DFT results

When monoclinic Bi5Fe2O12 [C2/m] is calculated with r2SCAN+U, the density is 8.65 g/cm³, the energy above competing phases is 57 meV/atom and the states at Fermi level is 0.27 per eV per atom.